Calculated properties

CaIrGaSn (Amm2) by r²SCAN => zz component of the Ga electric-field-gradient tensor in its principal axis system 9.72 ×10²¹ V/m², gallium electric field gradient (EFG) asymmetry parameter 0.01, Ga NQCC (absolute value) 40.2 MHz, Ga NQR frequency ν_NQR (highest line) 20.1 MHz, zz component of the Sn electric-field-gradient tensor in its principal axis system 11.9 ×10²¹ V/m², tin electric field gradient (EFG) asymmetry parameter 0.30
La2FeInO6 (P21/c) by r2SCAN+U => zz component of the In electric-field-gradient tensor in its principal axis system 1.43 ×10²¹ V/m², indium electric field gradient (EFG) asymmetry parameter 0.95, In NQCC (absolute value) 26.7 MHz, In NQR frequency ν_NQR (highest line) 4.11 MHz